First-principles data

1. CaNiSb (I41md): r2SCAN meta-GGA shortest Ni–Sb distance 2.47 angstrom, shortest Ca–Ni distance 3.26 angstrom
2. CaPb2CdTe4 (P2/m): r2SCAN+rVV10 shortest Cd–Te distance 3.08 angstrom, shortest Ca–Te distance 3.14 angstrom, shortest Pb–Te distance 3.21 angstrom
3. K3U2TiS6 (C2/m): r2SCAN meta-GGA shortest Ti–S distance 2.64 angstrom, shortest U–S distance 2.77 angstrom, shortest K–S distance 3.14 angstrom
4. YCo4Al8 (I4/mmm): r2SCAN meta-GGA shortest Co–Al distance 2.49 angstrom, shortest Co–Co distance 2.49 angstrom, shortest Y–Al distance 2.94 angstrom
5. MgIn2Sn (P4/mmm): r2SCAN meta-GGA shortest In–In distance 3.17 angstrom, shortest Mg–Sn distance 3.17 angstrom
6. BaAu2SiSe3S (P1): r2SCAN+rVV10 shortest Si–S distance 2.14 angstrom, shortest Si–Se distance 2.30 angstrom, shortest Au–S distance 2.34 angstrom, shortest Au–Se distance 2.45 angstrom, shortest Ba–S distance 3.31 angstrom
7. La4Au3Zn (Pmm2): r2SCAN meta-GGA shortest Au–Zn distance 3.00 angstrom, shortest Au–Au distance 3.11 angstrom, shortest La–Au distance 3.17 angstrom, shortest La–Zn distance 3.19 angstrom
8. FeRhPdZn (F-43m): r2SCAN meta-GGA shortest Fe–Pd distance 2.60 angstrom, shortest Fe–Rh distance 2.60 angstrom, shortest Rh–Zn distance 2.60 angstrom
9. YCo2In5 (Immm): r2SCAN meta-GGA shortest Co–In distance 2.57 angstrom, shortest Y–Co distance 3.30 angstrom
10. C22H18Cu4I4N4S2 (P-1): r2SCAN+rVV10 shortest H–C distance 1.08 angstrom, shortest N–C distance 1.31 angstrom, shortest C–C distance 1.38 angstrom, shortest C–S distance 1.76 angstrom, shortest N–Cu distance 2.02 angstrom, shortest Cu–S distance 2.28 angstrom
11. SrZn5 (Cmcm): r2SCAN meta-GGA shortest Zn–Zn distance 2.53 angstrom, shortest Sr–Zn distance 3.28 angstrom
12. zirconium(IV) chloride (Pca21): r2SCAN+rVV10 shortest Zr–Cl distance 2.32 angstrom
13. C10H12MnN2O6 (C2/c): r2SCAN+rVV10 shortest N–H distance 1.02 angstrom, shortest H–C distance 1.09 angstrom, shortest C–O distance 1.25 angstrom, shortest Mn–O distance 2.15 angstrom
14. BaIrInSn (R3m): r2SCAN meta-GGA shortest Ir–Sn distance 2.72 angstrom, shortest Ir–In distance 2.82 angstrom, shortest Ba–Ir distance 3.32 angstrom
15. LiNbIrAl (F-43m): r2SCAN meta-GGA shortest Li–Al distance 2.66 angstrom, shortest Li–Nb distance 2.66 angstrom, shortest Nb–Ir distance 2.66 angstrom
16. Co(C10H8N2)(C2O4) (C2): r2SCAN+rVV10 shortest H–C distance 1.08 angstrom, shortest C–O distance 1.26 angstrom, shortest N–C distance 1.34 angstrom, shortest C–C distance 1.38 angstrom, shortest Co–O distance 2.07 angstrom
17. CaNi3Si2 (P6/mmm): r2SCAN meta-GGA shortest Ni–Si distance 2.33 angstrom, shortest Ca–Si distance 2.99 angstrom
18. Ag2Zn (C2/c): r2SCAN meta-GGA shortest Ag–Zn distance 2.76 angstrom
19. Cr5Rh6Zn (Immm): r2SCAN meta-GGA shortest Rh–Zn distance 2.61 angstrom, shortest Cr–Rh distance 2.62 angstrom
20. ScMgCu (P-62m): r2SCAN meta-GGA shortest Mg–Cu distance 2.60 angstrom, shortest Sc–Cu distance 2.86 angstrom
21. EuTiSbO6 (P312): r2SCAN meta-GGA shortest Ti–O distance 1.97 angstrom, shortest Sb–O distance 1.98 angstrom, shortest Eu–O distance 2.37 angstrom
22. Ac(HF)(BF4)2F (P21/m): r2SCAN meta-GGA shortest H–F distance 0.96 angstrom, shortest B–F distance 1.36 angstrom, shortest Ac–F distance 2.37 angstrom
23. LiGeF5 (C2/c): r2SCAN meta-GGA shortest Ge–F distance 1.77 angstrom, shortest Li–F distance 1.86 angstrom
24. Ag3SF2 (Immm): r2SCAN meta-GGA shortest Ag–F distance 2.32 angstrom, shortest Ag–S distance 2.50 angstrom